NaLiGa₂Se₄ (space group #20), keeping the NaLiAl₂Se₄ lattice | PBEsol | average distance from each atom to its closest neighbor: 2.456 Å | avg. NN distance at the Ga site (4 neighbors): 2.406 Å
In₃GaSe₃S (space group #156), (0001) in-plane biaxial strain of +2.25%, no out-of-plane cell relaxation | PBE+D3(BJ) | average distance from each atom to its closest neighbor: 2.610 Å | min. Ga–1NN distance: 2.557 Å | longest Ga–X distance (X = first-shell neighbor): 2.643 Å
Mn3Fe2RuAs3 (space group Amm2), +1.6% uniaxial strain along [100], other dimensions held | PBE | average distance from each atom to its closest neighbor: 2.455 Å | min. Mn–1NN distance: 2.521 Å | longest Mn–X distance (X = first-shell neighbor): 2.898 Å
trigonal Te (space group #152), -1% equibiaxial strain in (0001) | PBE+D3(BJ) (remark: doubtful) | average distance from each atom to its closest neighbor: 2.939 Å | min. Te–1NN distance: 2.939 Å | longest Te–X distance (X = first-shell neighbor): 2.939 Å
LiIO₃ (space group #173), (0001) in-plane biaxial strain of +2%, no out-of-plane cell relaxation | PBE | average distance from each atom to its closest neighbor: 1.888 Å | min. I–1NN distance: 1.835 Å | longest I–X distance (X = first-shell neighbor): 1.835 Å
ordered W₀.₅Mo₀.₅O₃ (space group #11), uniaxial strain ∥ [001]: +3%, transverse dimensions constant | PBE | average distance from each atom to its closest neighbor: 1.829 Å | min. O–1NN distance: 1.723 Å | longest O–X distance (X = first-shell neighbor): 1.929 Å
MoWAl₂N₄ (space group #156), uniaxial strain ∥ [0001]: +1.5%, transverse dimensions constant | PBEsol | average distance from each atom to its closest neighbor: 1.913 Å | min. Al–1NN distance: 1.848 Å | longest Al–X distance (X = first-shell neighbor): 1.912 Å
Zn₂AsBr (space group #160), shear strain of +2.25% between the [0001] and [1-100] directions | LDA | average distance from each atom to its closest neighbor: 2.395 Å | min. Zn–1NN distance: 2.311 Å | longest Zn–X distance (X = first-shell neighbor): 2.343 Å
Li2TaAsO6 (space group R3), on the lattice of Li2TaNbO6 | PBEsol | average distance from each atom to its closest neighbor: 1.938 Å | avg. NN distance at the As site (6 neighbors): 1.886 Å
CuGaO₂ (space group #36), (001) in-plane biaxial strain of +1.5%, no out-of-plane cell relaxation | rev-vdW-DF2 | average distance from each atom to its closest neighbor: 1.922 Å | min. O–1NN distance: 1.850 Å | longest O–X distance (X = first-shell neighbor): 2.238 Å
ordered Cd₀.₂₅Zn₀.₇₅Te (space group #38), uniaxial strain ∥ [001]: +2.4%, transverse dimensions constant | PBE | average distance from each atom to its closest neighbor: 2.714 Å | min. Zn–1NN distance: 2.676 Å | longest Zn–X distance (X = first-shell neighbor): 2.737 Å
ordered Rb₀.₇₅Li₀.₂₅Ge (space group #62), keeping the K₃LiGe₄ lattice | PBEsol | average distance from each atom to its closest neighbor: 2.882 Å | mean first-shell distance ⟨R⟩ for the Rb site: 3.787 Å
TaVO₅ (space group #31), keeping the TaNbO₅ lattice | PBE | average distance from each atom to its closest neighbor: 1.819 Å | avg. NN distance at the V site (6 neighbors): 2.009 Å
delta-MoN (space group #186), (0001) in-plane biaxial strain of +2.4%, no out-of-plane cell relaxation | PBE | average distance from each atom to its closest neighbor: 2.167 Å | min. Mo–1NN distance: 2.154 Å | longest Mo–X distance (X = first-shell neighbor): 2.263 Å
ordered In₀.₅Al₀.₅N (space group #156), keeping the ScAlN₂ lattice | PBEsol | average distance from each atom to its closest neighbor: 1.931 Å | avg. NN distance at the In site (4 neighbors): 2.073 Å
HfZr₅N₆ (space group #12), (100) in-plane biaxial strain of +2%, no out-of-plane cell relaxation | PBEsol | average distance from each atom to its closest neighbor: 2.278 Å | min. Zr–1NN distance: 2.285 Å | longest Zr–X distance (X = first-shell neighbor): 2.345 Å